Task: estimate the harmonic transition-state theory on RPBE//rev-vdW-DF2 result for the elementary step CNH* → NH* + C* on NiAl(110) with mixed Al/Ni termination.
Answer: log10 k$_f$(200 °C) in s⁻¹ 1.9, log10 k$_f$(300 °C) in s⁻¹ 3.9, log10 k$_f$(400 °C) in s⁻¹ 5.2 and log10 of the reverse reaction rate per site in s⁻¹ at unit coverages and 300 °C 1.2

Q: What does harmonic transition-state theory on r2SCAN+rVV10//rev-vdW-DF2 give for COH(ads) → OH(ads) + C(ads) on Mo(321) (remark: the same calculation in rev-vdW-DF2 missed its lab check on barriers)?
A: The log10 k$_f$(200 °C) in s⁻¹ is 9.8, the log10 k$_f$(300 °C) in s⁻¹ is 10.4, the log10 k$_f$(400 °C) in s⁻¹ is 10.8 and the log10 of the reverse reaction rate per site in s⁻¹ at unit coverages and 300 °C is -6.8.

Task: estimate the harmonic transition-state theory on RPBE//rev-vdW-DF2 result for the reaction Si(CH3)(N(C(CH3)(NCH3))(CH3))* → SiN(C(CH3)(NCH3))(CH3)* + CH3* on Co(0001).
Answer: log10 k$_f$(200 °C) in s⁻¹ 0.6, log10 k$_f$(300 °C) in s⁻¹ 2.8, log10 k$_f$(400 °C) in s⁻¹ 4.3 and log10 of the reverse reaction rate per site in s⁻¹ at unit coverages and 300 °C 3.8

Q: What does harmonic transition-state theory on optB88-vdW//rev-vdW-DF2 give for the reaction Cu(dmap)2* + O* → Cu(CH3N(CH3)CH2C(CH3)O)(dmap)* + OH* on Cu(111) (dmap: 1-dimethylamino-2-propoxide) (remark: the same calculation in rev-vdW-DF2 missed its lab check on barriers)?
A: The log₁₀(k$_1$/s⁻¹), forward step, per site with θ = 1 for each adsorbed reactant, T = 200 °C is 5.9, the log₁₀(k$_1$/s⁻¹), forward step, per site with θ = 1 for each adsorbed reactant, T = 300 °C is 7.2, the log₁₀(k$_1$/s⁻¹), forward step, per site with θ = 1 for each adsorbed reactant, T = 400 °C is 8.2 and the log10 of the reverse reaction rate per site in s⁻¹ at unit coverages and 300 °C is 2.0.

Q: What does harmonic transition-state theory on RPBE//rev-vdW-DF2 give for scission of surface-bound Al(CH2CHCH2)Cl2 into surface-bound AlCl2 and CH2CHCH2 on the Al/Co termination of CoAl(110) (remark: the saddle has no imaginary mode on a rigid slab)?
A: The log10 k$_f$(200 °C) in s⁻¹ is 12.7, the log10 k$_f$(300 °C) in s⁻¹ is 12.6, the log10 k$_f$(400 °C) in s⁻¹ is 12.6, the log10 of the reverse reaction rate per site in s⁻¹ at unit coverages and 300 °C is 10.7 and the log10 of the probability of reaction per surface impingement from the gas at 300 °C is 0.0.

Q: What does harmonic transition-state theory on rev-vdW-DF2 give for the reaction Sc(Cp)* + H* → Sc* + CpH* on Al/Sc-terminated Al3Sc(111) (remark: this method missed its lab check on barriers; the saddle is only one stage's, and another may be higher; DFT didn't follow the whole path)?
A: The log₁₀(k$_1$/s⁻¹), forward step, per site with θ = 1 for each adsorbed reactant, T = 200 °C is -17.9, the log₁₀(k$_1$/s⁻¹), forward step, per site with θ = 1 for each adsorbed reactant, T = 300 °C is -12.7, the log₁₀(k$_1$/s⁻¹), forward step, per site with θ = 1 for each adsorbed reactant, T = 400 °C is -9.0 and the log10 of the reverse reaction rate per site in s⁻¹ at unit coverages and 300 °C is 7.1.

Task: estimate the harmonic transition-state theory on optB88-vdW//rev-vdW-DF2 result for formation of cyclo[CCCHCHCH]* and H* from cyclo[CCHCHCHCH]* on the CoSi(100) facet with Co/Si termination (remark: the same calculation in rev-vdW-DF2 missed its lab check on barriers).
Answer: log10 k$_f$(200 °C) in s⁻¹ 5.3, log10 k$_f$(300 °C) in s⁻¹ 6.6, log10 k$_f$(400 °C) in s⁻¹ 7.6 and log10 of the reverse reaction rate per site in s⁻¹ at unit coverages and 300 °C 11.4

Task: estimate the harmonic transition-state theory on optB88-vdW//rev-vdW-DF2 result for the reaction star-C4* → CCC* + C* on Si-terminated tetragonal MoSi2(112) (star-C4: three bare carbon atoms around a fourth) (remark: the same calculation in rev-vdW-DF2 missed its lab check on barriers; the surface itself rearranges).
Answer: log10 k$_f$(200 °C) in s⁻¹ 4.5, log10 k$_f$(300 °C) in s⁻¹ 6.1, log10 k$_f$(400 °C) in s⁻¹ 7.3 and log10 of the reverse reaction rate per site in s⁻¹ at unit coverages and 300 °C 2.4